DFT results

With DFT (r2SCAN), we obtain for W$_2$B$_3$ in Cmcm a formation energy per atom of -0.19 eV per atom.
With DFT (r2SCAN), we obtain for the (10$\bar{1}$1) TiWPd$_6$ surface in P6$_3$/mmc a surface formation energy of 1.89 J/m^2.
With DFT (r2SCAN), we obtain for Ag$_2$SiO$_3$ in P2$_1$2$_1$2$_1$ a volumetric mass density of 6.01 g cm⁻³, an E$_{compound}$ − E$_{competing}$ phases of 13 meV atom⁻¹ and an energy of cohesion of 4.71 eV per atom. In the lab, Ag2SiO3 (P212121) shows a density of 6070 kg/m³ (orthorhombic).
Calculations on TiTaNbC$_3$ in Imm2 with DFT (LDA) yield a shear modulus μ of 231 GPa and a Young's modulus E of 560 GPa.
With DFT (r2SCAN), we obtain for PbZrO3 in R3c a calculated band gap E$_g$ of 3.53 eV.
Calculations on the (0 0 1) Cd$_4$Te$_3$S surface in I$\bar{4}$2m with DFT (r2SCAN) yield a surface formation energy of 0.39 J/m^2.
With hybrid DFT (HSE06), we obtain for NiAl$_3$Si$_2$O$_{10}$ in P$\bar{1}$ a calculated band gap E$_g$ of 2.89 eV.
Calculations on TaNbN$_2$ in P$\bar{6}$m2 with DFT (r2SCAN) yield a B$_0$ of 347 GPa.
With DFT (r2SCAN), we obtain for the (1 1 2) CeThO$_4$ surface in I4$_1$/amd a surface formation energy of 0.91 J/m^2.
With DFT (r2SCAN), we obtain for Cs2Cu3GaS4 in Ibam a volumetric mass density of 4.88 g cm⁻³, an E$_{compound}$ − E$_{competing}$ phases of 43 meV atom⁻¹ and an energy of cohesion of 3.60 eV per atom.
With DFT (r2SCAN), we obtain for a neutral V$_{\mathrm{O}}$ center in GaAsO$_4$ in P2$_1$/c a vacancy-induced change in total magnetic moment of 0.00 Bohr magnetons.
Calculations on Ba$_3$NF$_3$ in R$\bar{3}$ with r2SCAN+rVV10 yield a volumetric mass density of 5.05 g cm⁻³, an E$_{compound}$ − E$_{competing}$ phases of 90 meV atom⁻¹ and an energy of cohesion of 4.90 eV per atom.
With DFT (r2SCAN), we obtain for Ti$_3$Sn$_2$O$_8$ in Pbam a B$_0$ of 30 GPa.
With optB86b-vdW, we obtain for MoPoTe in P6$_3$mc a volumetric mass density of 9.06 g cm⁻³.
With a hydrogen-like model (on r2SCAN's band mass), we obtain for Li on Be's site in Be4BPS4 in R3m (remark: a hydrogen-like estimate) a distance of the deepest charge transition level from the closer band edge of 0.17 eV and an acceptor transition level of the dopant relative to the valence-band maximum of 0.17 eV.
Calculations on Sr$_3$Fe$_2$TiO$_9$ in P4/mmm with r2SCAN+U yield an average volume per atom of 11.6 Å^3/atom.
With DFT (r2SCAN), we obtain for Sc$_2$WAl$_3$ in Cmcm a B$_0$ of 119 GPa.
With DFT (r2SCAN), we obtain for the (20$\bar{2}$1) Li$_{23}$N$_8$H surface in P3m1 (remark: may be polar) a surface formation energy of 0.78 J/m^2.
Calculations on the (100) surface of InP in P42/mnm with DFT (r2SCAN) yield an adsorption energy of the undissociated CH$_4$ molecule with the r²SCAN meta-GGA of -0.08 eV.
Calculations on the (0 1 0) wurtzite-kesterite Ag$_2$ZnSnS$_4$ surface with r2SCAN+rVV10 yield a surface formation energy of 0.41 J/m^2.
With DFT (r2SCAN), we obtain for Pd5Tl3 in C2/c a formation energy per atom of -0.26 eV per atom.
With DFT (r2SCAN), we obtain for CaGe4O9 in P321 a formation energy per atom of -2.03 eV per atom.
With DFT (r2SCAN), we obtain for the (011) surface of LiLu2CuSe4 in P21/c a VBM depth below vacuum of 4.92 eV.
With DFT (r2SCAN), we obtain for SiB$_6$ in R$\bar{3}$m a formation energy per atom of 0.08 eV per atom. In the lab, SiB6 (phase not stated) shows a formation enthalpy of -117 kJ/mol, or -0.173 eV/atom.